First-principles data

crystal & system & method & weight of the assigned motion in the band [%] \\
\hline
β-Si3N4(0001) with 6.0 Si-H and 6.0 NH per nm² & band of the bend of NH bonded to two Si (mixed with the antisymmetric Si-N stretch of NH bonded to two Si; 9 modes per cell), 1.5 nm² cell & r²SCAN+rVV10 & 78 \\